Computed values

β-silicon nitride, Sc-for-Si substitution, defect charge -1, conc. 1E20 cm-3, w/o free-carrier scattering, directional avg. | HSE06 (partly with r2SCAN force constants) + T-matrix and Boltzmann transport (remark: the same calculation in r2SCAN missed its lab check on dopants that give free carriers; the defect's scattering is probably a little low; this method makes the pure crystal's conductivity far too high) | lattice thermal conductivity at 200 K 114 W/(m K) | lattice thermal conductivity at 400 K 64.6 W/(m K) | lattice thermal conductivity at 600 K 46.9 W/(m K)
titanium–germanium neutral-atom pair in isolation, for the lowest-energy unrestricted determinant found | scalar-relativistic ωB97M-V (remark: unlike r2SCAN's) | net number of unpaired spins (2 Å apart) 0.00
a-InGaZnO$_4$ at a low density of 5.24 g/cm³, Zn atom (bonded to 4 O; 3.83 Å from the defect) at an O vacancy holding one H (charge -1; as H on metal; the missing O was bonded to 1 Ga and 2 Zn; nearest metals Zn at 1.6 Å, Ga at 1.7 Å, Zn at 2.1 Å, Zn at 2.8 Å and Zn at 3.7 Å) | LAK on r2SCAN geometries (remark: such values missed their lab check; a learned potential made the glass; it may ionize in a larger cell; metals trap two of the electrons, and in HSE06 such forms are almost never as stable as charge +1) | quadrupole coupling C_Q of ⁶⁷Zn 21.9 MHz
aqueous conversion of [Ti(C2H5NO2)(OH)3(H2O)2]⁺ (distorted octahedral, singlet, ligand bound by 1 carboxyl O, protonated at amine N) to [Ti(C2H4NO2)(OH)2(H2O)2]⁺ (octahedral, singlet, ligand bound by 1 amine N and 1 carboxyl O), balanced by liquid water; ligand, in any protonation state: glycinate | ωB97M-V/SMD//B3LYP-D4 with no outer waters (remark: not checked against measurements) | standard Gibbs energy change at 25 °C 3.7 kJ/mol
cobalt disilicide (CoSi$_2$) (space group Fm$\bar{3}$m), Ni-for-Co substitution | RPBE (remark: not checked against measurements) | formation energy relative to that of Ni's most stable site (extreme Co-rich limit, where a native defect costs no energy) 0.00 eV | formation energy relative to that of Ni's most stable site (extreme Si-rich limit, where a native defect costs no energy) 0.00 eV | formation energy relative to that of Ni's most stable site (chemical potentials midway between their two extremes) 0.00 eV
SiO$_2$(101) (α-cristobalite, single SiOH: 4.9 nm⁻²), N atom (in C6H19AlN3; bonded to 2 C and Al) of reacted Al(NMe2)3 (turned into C6H19AlN3 (with H from the slab, on O)), surface concentration Γ = 0.61 nm⁻² | r2SCAN on r2SCAN+rVV10 geometries (remark: other products may be lower) | Bader charge of N (ground state) -1.51 e | Bader charge of N (with the core hole, counting its charge) -1.29 e | adsorbate's gain of Bader electrons with the core hole (which overstates the charge transfer) 0.07
the reaction CH2C(O)CHC(CH)O* → CH2C(O)CHC(C)O* + H* on Ru(10-11) | optB88-vdW//rev-vdW-DF2 (remark: the same calculation in rev-vdW-DF2 missed its lab check) | activation barrier from the adsorbed reactant 0.49 eV
polar o-phase (Pca21) HfO$_2$ (001) film with 2 layers of metal ions and vacuum on both sides, polar axis ∥ c, 2 (O → 2 F)/26 Å² on each face, +/− faces defined by as-cut P | r2SCAN+rVV10 (remark: not checked against measurements; the film left that phase as it relaxed, and what it became depends on the search) | mean cation Bader charge in cation layer 1 (counted from the polarization's positive face) 2.76 e | mean cation Bader charge in cation layer 2 (counted from the polarization's positive face) 2.76 e
amorphous Al2O3 with 7.2 OH per nm², RuO4 adsorbed, 1.11 nm² cell | r2SCAN+rVV10 (remark: not checked against measurements; includes a surface proton's move; one patch of a glass that a learned potential made; the slab has a lower form) | molecular adsorption energy (negative if bound) -0.96 eV
reactant complex of the gas-phase protolysis Rh(Me-amd)(CO)2 + HCl → RhCl(CO)2 + HMe-amd, singlet; HMe-amd: N,N'-dimethylacetamidine, Me-amd: N,N'-dimethylacetamidinate | ωB97X-D3(BJ) | H-N distance (bond that the reaction forms) 1.72 Å | H-N Mayer bond order (bond that the reaction forms) 0.06
clean Mo(110) surface, reaction MoCl5 → MoCl4* + Cl* at a full inhibitor layer of HCOOH (bound by HCOOH → CHO2* + ½ H2; 7.2 per nm²), 1.54 nm² of surface per supercell | r2SCAN+rVV10 (remark: the inhibitors move aside, over an unknown barrier) | reacting Mo-Cl distance at the transition state (shorter of two) 2.64 Å | reacting Mo-Cl distance at the transition state (longer of two) 2.80 Å
NH$_3$ on TiN(100) with mixed N/Ti termination, slab area 1.07 × 10⁻¹⁴ cm² per cell | r2SCAN+rVV10//rev-vdW-DF2 (remark: not checked against measurements) | mean adsorption energy per adsorbate (negative if bound) (0.9 per nm²) -0.93 eV | mean adsorption energy per adsorbate (negative if bound) (3.7 per nm²) -0.87 eV | mean adsorption energy per adsorbate (negative if bound) (5.6 per nm²) -0.85 eV | mean adsorption energy per adsorbate (negative if bound) (7.5 per nm²) -0.77 eV | mean adsorption energy per adsorbate (negative if bound) (11.2 per nm²) -0.58 eV
H at an interstitial site in amorphous In-Ga-Zn oxide (In:Ga:Zn = 10:1:1 at. ratio), N = 177 atoms, sample 4 | HSE06 (relaxed in HSE06) (remark: a learned potential made the glass; not checked against measurements; the RPA puts such levels lower in energy) | transition level below conduction band (+1/-1, between each charge's most stable site, counting only the hydride at -1) -1.11 eV | transition level below conduction band (+1/-1, between each charge's most stable site) -0.89 eV
scandium-doped wurtzite GaN (12.5% of cation sites), no applied stress, one SQS realization with cell contents Ga$_{42}$Sc$_6$N$_{48}$ | r2SCAN (remark: not checked against measurements) | electromechanical coupling kt² 3.0 %
gas-phase dissociative electron attachment e⁻ + InMe2(StBu) → InMe(StBu)⁻ + CH3 | PBE0-D3(BJ)//ωB97X-D3(BJ) (remark: not checked against measurements) | thermochemical threshold energy at 0 K 0.77 eV
heavily antimony-doped SiGe (F-43m, 1.5×10²¹ dopant atoms/cm³ on 6.25% of the germanium sites), ordered alloy, periodically repeated neutral dopants, lattice constants fixed at the undoped r2SCAN values, no SOC | TASK on r2SCAN geometries (remark: the same calculation in HSE06 missed its lab check) | optical effective mass (undoped host with as many electrons in rigid bands) 0.383 m_e | unscreened plasma energy (undoped host with as many electrons in rigid bands) 2.30 eV
ZnEt2 adsorbed on Ge(100)-(2×1), with one H on each dimer atom, adsorbed without dissociation, 0.78/nm² | RPBE-D3//r2SCAN+rVV10 (remark: not checked against measurements; at best metastable, as a reacted form is lower in r2SCAN+rVV10) | adsorption energy (negative if bound) -0.57 eV
fluorinated monoclinic ZrO$_2$(001), with 7.5 bridging F per nm², after adsorbing 3.7 HF per nm², periodic surface cell, 1.07 nm² in area | HSE06//r2SCAN+rVV10 | highest occupied level of the slab's upper half (relative to vacuum) -9.27 eV | lowest unoccupied level of the slab's upper half (relative to vacuum) -3.53 eV
reaction Ta((CH3)3CNH)(NH2)* → Ta((CH3)3CNH2)(NH)* on N-terminated ε-TaN(10-11) | optB88-vdW//rev-vdW-DF2 (remark: this method puts whole depositions too far uphill) | reaction energy (each species adsorbed separately) 0.39 eV
O$_3$(ads) → O$_2$(ads) + O(ads) on MeCp-covered Ir(111) (1.2 MeCp/nm²), slab area 1.61 × 10⁻¹⁴ cm² per cell | optB88-vdW//rev-vdW-DF2 (remark: the same calculation in rev-vdW-DF2 missed its lab check on clean surfaces' barriers; no saddle, as the path falls straight to the products; the top lies below the separated reactants or products) | energy of the proposed path's top above the separately adsorbed products 2.10 eV | energy of the proposed path's top relative to the gas-phase reactant -3.03 eV
GeCl$_4$ + HI → GeCl$_3$I + HCl (gas-phase protonolysis) | transition-state theory with Eckart tunneling on PW6B95-D3(BJ)//ωB97X-D3(BJ) (remark: the same calculation in ωB97M-V missed its lab check on rates) | log10 of the rate constant in cm³ molecule⁻¹ s⁻¹ (100 °C, high-pressure limit) -31.3 | log10 of the rate constant in cm³ molecule⁻¹ s⁻¹ (200 °C, high-pressure limit) -27.4 | log10 of the rate constant in cm³ molecule⁻¹ s⁻¹ (300 °C, high-pressure limit) -24.8 | log10 of the rate constant in cm³ molecule⁻¹ s⁻¹ (400 °C, high-pressure limit) -22.9
(110) ZnF$_2$, reaction Zn* + 2 F* + HI(g) → Zn vacancy + ZnFI(g) + HF(g) at a top Zn atom (originally bonded to 5 F), periodic surface cell, 1.65 nm² in area | rev-vdW-DF2//r2SCAN+rVV10 (remark: r2SCAN+rVV10 missed its lab check on which materials etch) | overall reaction energy per atom removed 2.22 eV
gas-phase oxidative addition Rh(EtCp) + NH3 → RhH(EtCp)(NH2) | ωB97X-D3(BJ) | Hirshfeld charge on the Rh in the product 0.29 e
polar Pca2₁ phase of Hf$_{0.5}$Zr$_{0.5}$O$_2$ with 3.12 cat.% Be and compensating vacancies on 1.56% of O sites, film orientation (111), -2% biaxial strain, Zr$_{16}$Hf$_{15}$BeO$_{63}$ simulation cell, one quasi-random structure | r2SCAN+rVV10 | effective coordination number of O 3.3 | mean bond length of O 2.103 Å